Computed values

compound & symmetry & system & theory & remark & result \\
\hline
bixbyite In2O3 & Ia-3 & Mg on In's site next to Ti on In's site, charge +1, spin 1/2, on the In site with 6 O at a mean 2.18 Å and the In site with 6 O at a mean 2.19 Å, about C1 symmetry & HSE06 & a lower, rearranged state exists & net spin on all the In atoms -0.01 electrons; net spin on all the Mg atoms 0.00 electrons; net spin on all the O atoms 1.07 electrons; net spin on all the Ti atoms -0.05 electrons \\
ZB InP & - & In$_{P}$, -1 charge state, S = 1/2, symmetry close to Cs & r²SCAN on HSE06 geometries & - & net spin on all the In atoms 0.62 electrons; net spin on all the P atoms 0.38 electrons \\